| Compound | Symmetry | System | Functional | Result |
|---|---|---|---|---|
| monoclinic Na2VS2F | C2/m, No. 12 | at 4 GPa | PBEsol+DMFT | maximum dynamically screened moment of a d shell in the paramagnetic state 1.326 Bohr magnetons; largest instantaneous d-electron local moment 2.174 Bohr magnetons; mass enhancement m*/m 2.483 |
| CoNi3Cu4 | R3m | - | PBEsol+DMFT | maximum dynamically screened moment of a d shell in the paramagnetic state 1.015 Bohr magnetons; largest instantaneous d-electron local moment 1.646 Bohr magnetons; mass enhancement m*/m 2.413 |
| Li14MnCuO9 | P3 | +3% biaxial strain in the (0001) plane | PBEsol+DMFT | maximum dynamically screened moment of a d shell in the paramagnetic state 4.724 Bohr magnetons; largest instantaneous d-electron local moment 4.751 Bohr magnetons |
| cubic NaAu3TiTe4 | P-43m, No. 215 | - | PBEsol+DMFT | maximum dynamically screened moment of a d shell in the paramagnetic state 0.000 Bohr magnetons; largest instantaneous d-electron local moment 1.601 Bohr magnetons |